DFT results

| Compound | Functional | Remark | Thermodynamic energy threshold E_thr at 0 K [eV] |
|---|---|---|---|
| process e⁻ + AlH2(SH) → AlH2⁻ + SH (DEA, gas phase) | B2GP-PLYP-D3(BJ)//ωB97X-D3(BJ) | not checked against measurements | 3.14 |